Calculated properties

| formula | space group | case | theory | remark | result |
|---|---|---|---|---|---|
| Al3Sc intermetallic | Pm-3m | bound Cl–vacancy pair, with the vacancy on the Sc site,, Cl next to 12 Al, including the vacancy's formation, Cl taken from Cl2 gas, removed Sc referred to the pure element | r2SCAN+rVV10 on rescaled r2SCAN geometries | not checked against measurements | solution energy (without zero-point energy) 3.14 eV; solution energy (with zero-point energy from r2SCAN) 3.15 eV |
| gaseous diethoxy(methyl)silane (SiHMe(OEt)2) | - | C atom (bonded to 2 H, O and C; one of 2 alike), isolated molecule | r2SCAN on r2SCAN+rVV10 geometries | - | Bader charge of C (ground state) 0.55 e; Bader charge of C (with the core hole, counting its charge) -0.58 e |
| bare Cu(110) surface | - | reaction BuSH → SH* + C4H9* (BuSH = butanethiol), 1.08 nm² cell | RPBE//r2SCAN+rVV10 | r2SCAN+rVV10 missed its lab check on barriers | activation barrier (from the adsorbed state) 1.16 eV; transition-state energy (relative to the separated reactants) 1.21 eV |
| anion-substituted WZ AlN ([As] = 8.33% of anions) | - | stress-free, Al48N44As4 cell, single domain | r²SCAN | not checked against measurements | piezoelectric constant e33 1.35 C/m²; piezoelectric constant e31 -0.44 C/m²; piezoelectric constant e15 -0.27 C/m²; piezoelectric constant e31,f of a clamped film -0.78 C/m² |
| surface step CHCHCHCHCHC* + O* → CCHCHCHCHC* + OH* on the (111) face of rhodium | - | - | harmonic transition-state theory on rev-vdW-DF2 | this method missed its lab check on barriers | log10 of the forward rate constant in s⁻¹ (200 °C, per site at unit coverages) 0.3; log10 of the forward rate constant in s⁻¹ (300 °C, per site at unit coverages) 2.6; log10 of the forward rate constant in s⁻¹ (400 °C, per site at unit coverages) 4.2; log10 of the backward rate constant in s⁻¹ (300 °C, per site at unit coverages) 3.0 |
| ethanol/Co(0001) adsorption system with a clean substrate surface | - | coverage 1.19 per nm², intact | r2SCAN+rVV10 | - | net Bader charge on the adsorbate 0.00 e; work function change on adsorption -1.18 eV; magnitude of the adsorbate's Hirshfeld spin moment 0.03 μB |
| bixbyite In2O3 | Ia-3 | La on In's site, on the 24d site with 6 O neighbours at a mean 2.19 Å | DD-RSH-CAM | a charge may not be stable | emission width at 300 K (electron capture at charge +1) 0.67 eV |
| Mo(110) with 3.6 Cl per nm² on its terrace | - | etch step *MoO2Cl + *Cl → MoO2Cl2(g) (the Mo is an adatom, and takes Cl from the terrace), 1.12 nm² cell | rev-vdW-DF2//r2SCAN+rVV10 | not checked against measurements | reaction energy (to the separated products) 5.30 eV; reaction energy (to the adsorbed products, before desorption) 0.50 eV; desorption energy of the gaseous product 4.79 eV; reaction energy (to the adsorbed product in its lowest form found) 0.36 eV; desorption energy of the gaseous product (from its lowest adsorbed form found) 4.93 eV |
| amorphous TiO2 surface bearing 4.1 OH groups per nm² | - | reaction O-H* + Hf(NMe2)4 → O-Hf(NMe2)3* + HNMe2 (Hf(NMe2)4 = tetrakis(dimethylamido)hafnium) at a full inhibitor layer of acetylacetone (enol) (bound by Hacac + OH* → C5H7O2* + H2O; 2.0 per nm²), 1.46 nm² cell | HSE06-D3(BJ)//r2SCAN+rVV10 | not checked against measurements; one patch of a glass that a learned potential made | transition-state energy (relative to the separated reactants) -0.45 eV; activation barrier (from the adsorbed state) 0.72 eV; shift of the transition-state energy by the inhibitor (inhibited less uninhibited surface, each at its best site) 1.88 eV; reaction energy (from the separated reactants to the adsorbed products) -2.01 eV; reaction energy (from the separated reactants to the separated products) -1.56 eV |
| titanium aluminum nitride (Ti2AlN) | P6_3/mmc | vacancy-mediated migration of Mo, on Al's site, paired with a vacancy of Al | HSE06 on r2SCAN geometries | not checked against measurements; a hybrid on so coarse a k-mesh is unreliable in a metal; activation energies built on it missed their lab check | migration barrier (within the (001) plane) 1.21 eV; top of the highest hop in which the guest moves (above the lowest guest-vacancy pair) 1.21 eV |
| dissociation of adsorbed CH3N into CH2N* and H* on Al-terminated RuAl(100) | - | - | harmonic transition-state theory on r2SCAN+rVV10//rev-vdW-DF2 | the same calculation in rev-vdW-DF2 missed its lab check on barriers | log10 of the forward rate constant in s⁻¹ (200 °C) 6.4; log10 of the forward rate constant in s⁻¹ (300 °C) 7.5; log10 of the forward rate constant in s⁻¹ (400 °C) 8.3; log10 of the backward rate constant in s⁻¹ (300 °C, per site at unit coverages) 10.7 |
| ordered Sc0.125Al0.875N | Cm | W on the Al site, an ordered alloy, on the 2a site with 4 N neighbours at a mean 1.91 Å | HSE06 | spin-orbit coupling matters here, and is left out; less sure for a partly filled d or f shell; the host's gap may be too narrow | transition level above valence band (0/-1) 4.51 eV; transition level below conduction band (0/-1) 0.87 eV; transition level above valence band (-1/-2) 4.86 eV; transition level below conduction band (-1/-2) 0.52 eV |
| gas-phase dissociative electron attachment e⁻ + RhCp(PH3) → RhCp⁻ + PH3 | - | - | r2SCAN-D4//ωB97X-D3(BJ) | not checked against measurements; a ground state's spin is unsure | thermochemical threshold energy at 0 K 1.03 eV |
| a free-standing (001) film of 2 cation layers cut from polar orthorhombic (Pca21) HfO2 | - | polar axis c, with 1 × (OH⁻ added on the positive face and H⁺ added on the negative face) per 26 Å² cell | one-shot HSE06 on r2SCAN+rVV10 orbitals and geometries | not checked against measurements; sensitive to the arrangement of H; the k-mesh can miss a band edge | ionisation energy (polarization's positive face) 7.49 eV; ionisation energy (polarization's negative face) 7.18 eV; electron affinity (polarization's positive face) 2.32 eV; electron affinity (polarization's negative face) 2.00 eV; computed band gap (counting any surface states) 5.18 eV |
| gas-phase dissociative ionization e⁻ + Sn(nBu)Cl2 → Sn(nBu)Cl⁺ + Cl + 2 e⁻ | - | - | ωB97M-V//ωB97X-D3(BJ) | not checked against measurements | thermochemical threshold energy at 0 K 10.50 eV |
| gas-phase dissociation SnCl3(NHtBu) → SnCl3 + NHtBu | - | - | B2GP-PLYP-D3(BJ)//ωB97X-D3(BJ) | not checked against measurements | bond dissociation energy at 0 K 2.92 eV |
| the aqueous equilibrium [WO2F3(H2O)]⁻ + HF ⇌ [WOF4(OH)]⁻ + H2O | - | - | ωB97M-V/SMD//B3LYP-D4 with no outer waters | not checked against measurements, and ωB97M-V/SMD's mean absolute error on binding constants is 8.1 log units | log10 of the equilibrium constant at 25 °C 3.0; standard Gibbs energy of reaction at 25 °C -16.9 kJ/mol |
| Nd-substituted wurtzite GaN (8.33% cation-site substitution) | - | stress-free, one quasi-random Ga44Nd4N48 cell, single domain | LDA | not checked against measurements | piezoelectric constant e33 1.04 C/m²; piezoelectric constant e31 -0.52 C/m²; piezoelectric constant e15 -0.35 C/m²; piezoelectric constant e31,f of a clamped film -0.85 C/m² |
| amorphous InGaZnO4 (cooled at 270 K/ps) | - | O atom (bonded to 1 In, 1 Ga and 2 Zn; 3.23 Å from the defect) at an O vacancy (charge +2; the missing O was bonded to 2 In and 2 Zn; nearest metals Zn at 1.6 Å, Zn at 1.9 Å, In at 2.5 Å, In at 2.6 Å and Ga at 3.0 Å) | r²SCAN | not checked against measurements; a learned potential made the glass; includes a lasting rearrangement of the glass; without the cell's charged background, about 0.2 eV higher per unit of positive charge; with the core hole its sign may differ | initial-state O 1s binding-energy shift (relative to its element's mean in the defect-free film) 0.57 eV; initial-state O 1s binding-energy shift (relative to the same atom without the defect) -0.07 eV |
| the gas-phase reaction GaCl(OiPr)2 → GaCl(OiPr) + OiPr | - | - | r2SCAN-D4//PBE0-D3(BJ) | not checked against measurements | bond dissociation enthalpy at 298 K 343.9 kJ/mol |
| polar orthorhombic (Pca21) HfO2 with Nd on 12.5% of the cation sites and compensating vacancies on 3.12% of the O sites | - | stress-free, one quasi-random Hf28Nd4O62 cell, single domain, axis 1 the long one and 3 along the polarization as counted from fluorite | PBEsol | not checked against measurements; the polar phase is strongly distorted | piezoelectric constant d33 -0.4 pm/V; piezoelectric constant d31 0.6 pm/V; piezoelectric constant d32 -1.3 pm/V; piezoelectric constant d15 4.4 pm/V; piezoelectric constant d24 10.0 pm/V; piezoelectric constant d33,f of a clamped film (along c) -0.72 pm/V |
| (Ca, Ta)-codoped GaN in the rocksalt structure (25% and 12.5% of cation sites, respectively) | - | stress-free, one quasi-random Ga30Ca12Ta6N48 cell | r2SCAN+rVV10 | - | effective coordination number of N 3.9; mean bond length of N 2.067 Å |
| amorphous Al2O3 surface bearing 7.2 OH groups per nm² | - | reaction OH* + AcOH → OAc* + H2O (AcOH = acetic acid), 1.11 nm² cell | r2SCAN+rVV10 | not checked against measurements; one patch of a glass that a learned potential made; other bonds change too; the slab has a lower form | reaction energy (from the separated reactants to the separated products) -0.63 eV; desorption energy of the gaseous product 0.39 eV |
| bare Ru(0001) | - | reaction Ru(PhEt)(Et-chd) → Ru(PhEt)* + Et-chd* (Ru(PhEt)(Et-chd) = (1-ethyl-1,4-cyclohexadiene)(ethylbenzene)ruthenium) at a full inhibitor layer of aniline (bound by aniline → C6H6N* + ½ H2; 1.9 per nm²), 1.57 nm² cell, gas at 10 Pa | transition-state theory on optB88-vdW//r2SCAN+rVV10 | not checked against measurements; a spectator ligand has slipped on or left its metal; an unconfirmed saddle; its electronic state is in doubt; the inhibitors move aside, over an unknown barrier; the product can fall back, so it assumes a further step that takes 1 s; with estimated vibrations | log10 of the net rate per site in s⁻¹, ignoring competing reactions (150 °C) -11.8; log10 of the net rate per site in s⁻¹, ignoring competing reactions (250 °C) -9.9; log10 of the net rate per site in s⁻¹, ignoring competing reactions (350 °C) -10.4 |